Simulation summary

Al4TeSeS2 in R3m | r²SCAN+D3(BJ) | lowest optical-branch frequency at the BZ center (negative for an imaginary mode) 21.56 cm-1
Ta4CN in P-3m1 | r²SCAN | ρλ along the c-axis 9.485 10⁻¹⁶ Ω m²
PbMg4SeTe4 in I4/mmm | PET-MAD-S 1.6 (machine-learned potential) | E_f -0.93 eV/atom
NiAg7 in Fm-3m | SevenNet-l3i5 (machine-learned potential) | cell volume per atom 17.2 A^3/atom
NbTa2C2 in R-3m | RPA@r²SCAN | E_f -0.70 eV/atom
PbZn2CdSe2Te2 in Cm | AM05 | theoretical VBM–CBM gap 0.93 eV
Ni5SiAs in P4/mmm, +0.5% uniaxial strain along [001] | GGA-PBEsol | cell volume per atom 11.5 A^3/atom
Sc2FeRuIn2 in Amm2 | MACE-MPA-0 (machine-learned potential) | lowest optical-branch frequency at the BZ center (negative for an imaginary mode) 83.45 cm-1
HfZr2C3 in P3m1 | r²SCAN | E_f -0.47 eV/atom
In2B4As3Bi3 in P3m1, constrained to the In2B4As3Sb3 lattice | GGA-PBEsol | density of states within about 0.4 eV of the Fermi energy 0.134 states/eV per atom
InGaAsBi in P3m1 | GGA-PBEsol | cell volume per atom 29.8 A^3/atom
ScGa3Se4Te2 in C2 | HSE12s | theoretical VBM–CBM gap 0.00 eV